Co (space group P63/mmc), interstitial H, ferromagnetic, most stable site, H next to 6 Co by RPBE => nearest H–Co separation 1.81 Å, separation of the hydrogen atom from the closest ideal H-neighboring cobalt lattice site 1.77 Å